Within hybrid DFT (HSE06), a B substitutional on C next to a P substitutional on C in 4H-SiC (4H polytype, charge +1, spin 1/2, on the quasi-cubic site of C and the quasi-cubic site of C, about C1 symmetry, nucleus: Si with 2 C at 1.84 to 1.85 Å, 1 B at 1.93 Å and 1 P at 2.17 Å, 1.93 Å from the atom with the most spin) is found to have a spin density integrated over the atom's Voronoi cell of 0.046 electrons, a local s-channel spin population (PAW-sphere projection) of 0.003 electrons, a p contribution to the site's PAW-sphere spin magnetisation of 0.022 electrons and a d-orbital spin population in the atom's PAW sphere of 0.010 electrons.
An Y substitutional on Hf next to an O vacancy in ferroelectric orthorhombic HfO₂ (charge +2, spin 1/2, on the O site with 3 Hf at a mean 2.10 Å, about C1 symmetry, nucleus: Y with 7 O at 2.17 to 2.82 Å, part of the defect, 2.34 Å from the atom with the most spin) was studied in r²SCAN on HSE06 geometries (remark: the electron may be partly the host's own), where its spin density integrated over the atom's Voronoi cell equals -0.002 electrons.
F on O's site next to Y on Ge's site in α-quartz GeO2 (space group P3121) (charge +1, spin 1/2, about C1 symmetry, nucleus: F with 1 Ge at 1.82 Å and 1 Y at 2.19 Å, part of the defect, 2.94 Å from the atom with the most spin) was studied in PBEsol on HSE06 geometries, where its spin density integrated over the atom's Voronoi cell equals -0.001 electrons.
Within hybrid DFT (HSE06), a Ga-on-As antisite next to a Si substitutional on As in zincblende GaAs (space group F-43m) (charge 0, spin 1/2, about C1 symmetry, nucleus: Si with 4 Ga at 2.36 to 2.45 Å, part of the defect, 4.09 Å from the atom with the most spin) (remark: sensitive to the k-mesh) is found to have a spin density integrated over the atom's Voronoi cell of 0.005 electrons and a p contribution to the site's PAW-sphere spin magnetisation of 0.003 electrons.
Within PBEsol on HSE06 geometries, a substitutional Au dopant next to a substitutional Sn dopant in diamond cubic Si (charge 0, spin 1/2, about Cs symmetry, nucleus: Si with 3 Si at 2.32 to 2.37 Å and 1 Au at 2.40 Å, with the most spin, mean of 2 alike) is found to have a spin density integrated over the atom's Voronoi cell of 0.146 electrons.
Cr at an interstitial site in zincblende Si₀.₅Ge₀.₅ (an ordered alloy, charge +1, spin 5/2, about Td symmetry, nucleus: Ge with 4 Si at 2.39 to 2.40 Å, 4.9 Å from the atom with the most spin, mean of 4 alike) was studied in r²SCAN on HSE06 geometries, where its spin density integrated over the atom's Voronoi cell equals 0.008 electrons.
A S substitutional on P next to a Ga vacancy in zincblende GaP (space group F-43m) (charge -1, spin 1/2, about Cs symmetry, nucleus: P with 4 Ga at 2.36 to 2.41 Å, 3.98 Å from the atom with the most spin, mean of 2 alike) was studied in DD-PBE0 on HSE06 geometries, where its spin density integrated over the atom's Voronoi cell equals 0.038 electrons.
Within PBEsol on HSE06 geometries, La on Zr's site next to N on O's site in HfZrO4 (space group Pc) (polar orthorhombic phase, Hf and Zr in alternate (001) planes, charge +1, spin 1/2, on the O site with 2 Hf and 2 Zr at a mean 2.19 Å, about C1 symmetry, nucleus: La with 7 O at 2.26 to 2.73 Å and 1 N at 2.67 Å, part of the defect, 2.67 Å from the atom with the most spin) is found to have a spin density integrated over the atom's Voronoi cell of 0.005 electrons.
Within PBEsol on HSE06 geometries, an Al substitutional on Ga next to a Ca substitutional on Ga in wurtzite GaN (space group P6₃mc) (charge +1, spin 1, about C1 symmetry, nucleus: Ca with 4 N at 2.19 to 2.27 Å, part of the defect, 2.27 Å from the atom with the most spin) is found to have a spin density integrated over the atom's Voronoi cell of 0.055 electrons.
Within hybrid DFT (HSE06), Ti on Hf's site next to Y on Hf's site in HfSiO4 (space group I41/amd) (charge 0, spin 1/2, about C1 symmetry, nucleus: Hf with 8 O at 2.08 to 2.69 Å, 4.74 Å from the atom with the most spin) is found to have a spin density integrated over the atom's Voronoi cell of 0.001 electrons.
Within DD-PBE0 on HSE06 geometries, an Y substitutional on Sn in rutile SnO₂ (charge 0, spin 1/2, about Cs symmetry, nucleus: Sn with 6 O at 2.06 to 2.08 Å, 3.63 Å from the atom with the most spin) is found to have a spin density integrated over the atom's Voronoi cell of 0.000 electrons.
A substitutional Os dopant in diamond (C) (charge +1, spin 1/2, about D2d symmetry, nucleus: Os with 12 C at 1.83 to 2.59 Å, part of the defect and with the most spin) was studied in DD-PBE0 on HSE06 geometries, where its spin density integrated over the atom's Voronoi cell equals 0.707 electrons.
Ti on Al's site next to Y on Al's site in wurtzite AlN (space group P63mc) (charge 0, spin 1/2, about Cs symmetry, nucleus: Ti with 4 N at 1.96 to 2.05 Å, part of the defect and with the most spin) was studied in DD-PBE0 on HSE06 geometries, where its spin density integrated over the atom's Voronoi cell equals 0.824 electrons.
Ti on Zr's site next to interstitial O in monoclinic ZrO2 (space group P21/c) (charge +1, spin 1/2, about C1 symmetry, nucleus: Ti with 7 O at 1.87 to 2.35 Å, part of the defect, 2.98 Å from the atom with the most spin) was studied in hybrid DFT (HSE06), where its spin density integrated over the atom's Voronoi cell equals -0.006 electrons, its p contribution to the site's PAW-sphere spin magnetisation equals -0.001 electrons and its d-orbital spin population in the atom's PAW sphere equals -0.007 electrons.
Within PBEsol on HSE06 geometries, Pd on Al's site in alpha-Al2O3 (space group R-3c) (charge -1, spin 1, about C3 symmetry, nucleus: Pd with 6 O at 2.07 to 2.18 Å, part of the defect and with the most spin) is found to have a spin density integrated over the atom's Voronoi cell of 1.256 electrons.
A Fe substitutional on Ga next to a Mg substitutional on Ga in beta-Ga₂O₃ (space group C2/m) (charge -1, spin 5/2, on the Ga site with 6 O at a mean 2.00 Å and the Ga site with 6 O at a mean 2.00 Å, about C1 symmetry, nucleus: O with 2 Ga at 1.84 to 1.97 Å, 1 Fe at 2.07 Å and 1 Mg at 2.14 Å, 2.07 Å from the atom with the most spin) was studied in r²SCAN on HSE06 geometries, where its spin density integrated over the atom's Voronoi cell equals 0.096 electrons.